Computed values

Q: What does hybrid DFT (HSE06) give for VAlLa2O6 (#14)?
A: The electronic permittivity is 4.52, the refractive index is 2.13, the birefringence is 0.078, the reflectance below the gap is 0.130 and the electronic polarisability is 14.9 Å³ per formula unit.

Task: estimate the hybrid DFT (HSE06) result for CuRb4Si2O7 (#2).
Answer: electronic permittivity 2.48, refractive index 1.57, birefringence 0.105, reflectance below the gap 0.050 and electronic polarisability 20.4 Å³ per formula unit

Task: estimate the hybrid DFT (HSE06) result for BiGaS3 (Ama2).
Answer: electronic permittivity 6.61, refractive index 2.57, birefringence 0.455, reflectance below the gap 0.194 and electronic polarisability 19.9 Å³ per formula unit

Task: estimate the hybrid DFT (HSE06) result for BaNbVO6 (P3).
Answer: electronic permittivity 3.99, refractive index 2.00, birefringence 0.346, reflectance below the gap 0.111 and electronic polarisability 15.9 Å³ per formula unit

Task: estimate the hybrid DFT (HSE06) result for BaVO2(AsO4) (P21/c).
Answer: electronic permittivity 3.38, refractive index 1.84, birefringence 0.124, reflectance below the gap 0.087 and electronic polarisability 13.8 Å³ per formula unit

Q: What does hybrid DFT (HSE06) give for VCoS3 (#11)?
A: The electronic permittivity is 13.3, the refractive index is 3.65, the birefringence is 0.547, the reflectance below the gap is 0.325 and the electronic polarisability is 14.8 Å³ per formula unit.

Q: What does DFT (r2SCAN) give for Ba3Pb2B3O9Br (#20)?
A: The electronic permittivity is 3.68, the ionic permittivity is 11.8, the refractive index is 1.92, the birefringence is 0.010, the reflectance below the gap is 0.099 and the electronic polarisability is 34.3 Å³ per formula unit.

Q: What does hybrid DFT (HSE06) give for ZrSi2O6 (#15)?
A: The electronic permittivity is 2.88, the refractive index is 1.70, the birefringence is 0.052, the reflectance below the gap is 0.067 and the electronic polarisability is 10.6 Å³ per formula unit.

Task: estimate the hybrid DFT (HSE06) result for Nb2Bi4O11 (#2).
Answer: electronic permittivity 5.50, refractive index 2.35, birefringence 0.092, reflectance below the gap 0.162 and electronic polarisability 35.5 Å³ per formula unit

Q: What does hybrid DFT (HSE06) give for WCoSr2O6 (#12)?
A: The electronic permittivity is 4.39, the refractive index is 2.09, the birefringence is 0.013, the reflectance below the gap is 0.125 and the electronic polarisability is 15.8 Å³ per formula unit.

Q: What does DFT (r2SCAN) give for β-GaNaO2?
A: The electronic permittivity is 2.90, the ionic permittivity is 3.26, the refractive index is 1.70, the birefringence is 0.024, the reflectance below the gap is 0.068 and the electronic polarisability is 4.85 Å³ per formula unit.

Q: What does hybrid DFT (HSE06) give for Cs2CoS2 (Ibam)?
A: The electronic permittivity is 4.01, the refractive index is 2.00, the birefringence is 0.223, the reflectance below the gap is 0.111 and the electronic polarisability is 18.3 Å³ per formula unit.

Task: estimate the r2SCAN and r2SCAN+rVV10 result for cubic perovskite CsCdBr3 (Pm-3m).
Answer: electronic permittivity 3.75, ionic permittivity 7.98, refractive index 1.94, birefringence 0.000, reflectance below the gap 0.102 and electronic polarisability 18.9 Å³ per formula unit
As measured, CsCdBr3 (hexagonal, P63/mmc) has a refractive index of 1.76 (at 1000 nm).

Task: estimate the DFT (r2SCAN) result for Mg2CaSe3 (#71).
Answer: electronic permittivity 5.59, ionic permittivity 14.3, refractive index 2.37, birefringence 0.014, reflectance below the gap 0.165 and electronic polarisability 19.4 Å³ per formula unit

Task: estimate the hybrid DFT (HSE06) result for InCr(BO3)2 (R-3).
Answer: electronic permittivity 3.66, refractive index 1.91, birefringence 0.115, reflectance below the gap 0.098 and electronic polarisability 10.7 Å³ per formula unit

Q: What does r2SCAN+U and HSE06 give for CaCoC2O6 (#148)?
A: The electronic permittivity is 2.87, the ionic permittivity is 5.05, the refractive index is 1.69, the birefringence is 0.202, the reflectance below the gap is 0.066 and the electronic polarisability is 9.83 Å³ per formula unit.

Q: What does r2SCAN+U and HSE06 give for V3CrZn2O8 (#148)?
A: The electronic permittivity is 4.50, the ionic permittivity is 6.69, the refractive index is 2.12, the birefringence is 0.040, the reflectance below the gap is 0.129 and the electronic polarisability is 19.0 Å³ per formula unit.

Q: What does hybrid DFT (HSE06) give for V4AgO10 (#1)?
A: The electronic permittivity is 5.22, the refractive index is 2.29, the birefringence is 0.465, the reflectance below the gap is 0.153 and the electronic polarisability is 26.2 Å³ per formula unit.

Task: estimate the hybrid DFT (HSE06) result for Mg3SiO4F2 (#62).
Answer: electronic permittivity 2.42, refractive index 1.55, birefringence 0.024, reflectance below the gap 0.047 and electronic polarisability 8.05 Å³ per formula unit
In the lab, Mg3SiO4F2 (Pnma) shows a refractive index of 1.573 (norbergite, at 589 nm).

Q: What does hybrid DFT (HSE06) give for LiFeAs2O7 (C2)?
A: The electronic permittivity is 3.48, the refractive index is 1.86, the birefringence is 0.032, the reflectance below the gap is 0.091 and the electronic polarisability is 13.9 Å³ per formula unit.

Q: What does DFT (r2SCAN) give for GaBiO3 (#8)?
A: The electronic permittivity is 5.07, the ionic permittivity is 30.7, the refractive index is 2.25, the birefringence is 0.213, the reflectance below the gap is 0.148 and the electronic polarisability is 8.96 Å³ per formula unit.

Q: What does r2SCAN+rVV10 and HSE06 give for PuRb2O2Cl4 (#12)?
A: The electronic permittivity is 2.77, the ionic permittivity is 2.64, the refractive index is 1.66, the birefringence is 0.109, the reflectance below the gap is 0.062 and the electronic polarisability is 20.5 Å³ per formula unit.

Q: What does hybrid DFT (HSE06) give for SrAs2O4 (C2/m)?
A: The electronic permittivity is 3.38, the refractive index is 1.84, the birefringence is 0.346, the reflectance below the gap is 0.087 and the electronic polarisability is 12.6 Å³ per formula unit.

Task: estimate the r2SCAN+U and HSE06 result for VNiAg2S4 (#111).
Answer: electronic permittivity 5.78, ionic permittivity 0.41, refractive index 2.40, birefringence 0.526, reflectance below the gap 0.170 and electronic polarisability 28.3 Å³ per formula unit